* CsMg4As3 in P4/mmm: DFT (PBEsol) electron effective mass 0.34 mₑ
* ZrSnPtS6 in P3m1: rVV10 electron effective mass 0.55 mₑ
* Mg2GeO4 in Imma: r²SCAN+D3(BJ)-ATM electron effective mass 0.34 mₑ
* Au2WS4 in I-42m: optB88-vdW electron effective mass 0.46 mₑ